Calculated properties

GGA-PBEsol run on ScNi4Zn (space group F-43m) finished: B0 = 172 GPa
HSE12s run on AuTa₃ (space group Cmmm), 8 GPa finished: B0 = 236 GPa
r²SCAN run on V3PdN (space group Pm-3m) finished: B0 = 247 GPa
PET-OMAD-S (machine-learned potential) run on CdRb₂SnTe₄ (space group I4̄2m) finished: B0 = 15 GPa